crystal; system; functional; remark; result
silicon dangling bond with two Si neighbors and one O neighbor, near the interface between Si(001) and SiO2; 1.2 Å into the Si from interface 1, total charge 0, reaction: Si-H + H2O → Si-OH + H2; r2SCAN+rVV10; "one path at one site in one model; not checked against measurements"; forward energy barrier 1.29 eV
a-GaZnO (Ga:Zn = 2:1); "Ga atom (bonded to 4 O; 2.41 Å from the defect) at an O vacancy holding one H (charge +1; as H on metal; the missing O was bonded to 3 Ga; nearest metals Ga at 1.9 Å, Ga at 2.4 Å, Ga at 2.6 Å, Ga at 3.0 Å and Zn at 3.3 Å)"; r2SCAN; "not checked against measurements; a learned potential made the glass; includes a lasting rearrangement of the glass; without the cell's charged background, about 0.2 eV higher per unit of positive charge; with the core hole its sign may differ"; "Ga 1s binding energy shift in the initial-state approximation, relative to the Ga mean in the pristine film -0.18 eV; defect-induced initial-state shift in the Ga 1s binding energy of the same atom 0.13 eV"